HSE06 gives CdMgSn2O6 (R3, No. 146) ((11-20)-plane biaxial strain: +2.4%) (remark: doubtful: it includes the strain energy of another functional's geometry) an E_strain of 20.72 meV/atom.
PET-OMat-S (machine-learned potential) gives Fe5Co2Ni3 (P2/m) (+2% uniaxial strain along [010], other dimensions held) an E_strain of 3.420 meV/atom and a uniaxial stress σ (positive in tension) of 4.618 GPa.
PBE predicts that alpha-quartz SiO2 (P3221) (+2% biaxial strain in the (0001) plane, other dimensions held) has an E_strain of 1.988 meV/atom and a mean biaxial stress (tension positive) of 1.456 GPa.
PET-OMat-S (machine-learned potential) gives In3GaO6 (R32, No. 155) (under biaxial strain of +2.25% in the (10-10) plane, other dimensions fixed) an E_strain of 12.84 meV/atom and a mean biaxial stress (tension positive) of 6.965 GPa.
PET-OMat-S (machine-learned potential) predicts that LiScF4 (R-3m, No. 166) (shear strain of +3% between the [0001] and [1-100] directions) has an E_strain of 0.955 meV/atom and a shear stress σ_s of 0.936 GPa.
MACE-MPA-0 (machine-learned potential) predicts that NaCrSe2 (R-3m, No. 166) ((0001)-plane biaxial strain: +2%) has an E_strain of 5.799 meV/atom and a mean biaxial stress (tension positive) of 2.119 GPa.
PBE+D3(BJ) gives KCl (under biaxial strain of -3.6% in the (001) plane, other dimensions fixed) an E_strain of 15.19 meV/atom and a mean biaxial stress (tension positive) of -2.441 GPa.
PBEsol predicts that T2-MgAl2C2 (under biaxial strain of -2.4% in the (11-20) plane, other dimensions fixed) has an E_strain of 14.76 meV/atom and a mean biaxial stress (tension positive) of -8.841 GPa.
SevenNet-0 (machine-learned potential) predicts that WAl4 (I4/m) (+2.4% biaxial strain in the (100) plane, other dimensions held) has an E_strain of 12.93 meV/atom and a mean biaxial stress (tension positive) of 5.300 GPa.
PET-MAD-S 1.6 (machine-learned potential) predicts that Ga6PAs2Sb3 (Pm, No. 6) (-0.75% [001] uniaxial strain) has an E_strain of 0.433 meV/atom and a uniaxial stress σ (positive in tension) of -0.741 GPa.
PET-MAD-S 1.6 (machine-learned potential) gives Co3NiSi8 (Pm-3m, No. 221) (+2.4% [001] uniaxial strain, lateral dimensions fixed) an E_strain of 4.883 meV/atom and a uniaxial stress σ (positive in tension) of 5.084 GPa.
PBEsol predicts that InGaTe2 (I222, No. 23) (under biaxial strain of +2.4% in the (001) plane, other dimensions fixed) has an E_strain of 6.776 meV/atom and a mean biaxial stress (tension positive) of 1.643 GPa.